Calculated properties

When gaseous Ru(Me-amd) (name: (N,N'-dimethylacetamidinato)ruthenium) is calculated with PBE0-D3(BJ)//ωB97X-D3(BJ) (remark: not checked against measurements; a ground state's spin is unsure), the adiabatic ionization energy is 5.60 eV, the EA_v is 0.47 eV and the adiabatic electron affinity (AEA) is 0.58 eV. When gaseous GeF3(PH3) (name: trifluoro(phosphine)germanium) is calculated with ωB97M-V//ωB97X-D3(BJ) (remark: not checked against measurements), the adiabatic ionization energy is 7.14 eV. We ran ωB97M-V//ωB97X-D3(BJ) on gaseous MoSCl4 (name: tetrachlorosulfidomolybdenum) (remark: not checked against measurements; unsure, as CCSD(T) disagrees) and found that its IP_ad (cation rearranges during geometry optimization) is 8.90 eV. We ran ωB97M-V//ωB97X-D3(BJ) on gaseous Fe(chd)(CO)2 (name: dicarbonyl(1,3-cyclohexadiene)iron) (remark: not checked against measurements; a ground state's spin is unsure) and found that its adiabatic ionization energy is 6.08 eV and its EA_v is 1.06 eV. When gaseous GeH3(SiH3) (name: (silyl)germane) is calculated with r2SCAN-D4//ωB97X-D3(BJ) (remark: not checked against measurements), the adiabatic ionization energy is 9.32 eV. We ran ωB97M-V//ωB97X-D3(BJ) on gaseous SiBr2I2 (name: dibromodiiodosilane) (remark: not checked against measurements) and found that its IP_ad (cation rearranges during geometry optimization) is 9.34 eV, its EA_v is 0.50 eV, its adiabatic electron affinity (AEA) is 1.64 eV and its anion vertical detachment energy is 2.79 eV. When gaseous Ga(C5Me5) (name: (pentamethylcyclopentadienyl)gallium) is calculated with ωB97M-V//ωB97X-D3(BJ) (remark: not checked against measurements; a structure keeps a stray imaginary mode), the adiabatic ionization energy is 7.16 eV. We ran PBE0-D3(BJ)//ωB97X-D3(BJ) on gaseous RuF(OH) (name: fluoro(hydroxo)ruthenium) (remark: not checked against measurements; a ground state's spin is unsure) and found that its adiabatic ionization energy is 9.42 eV.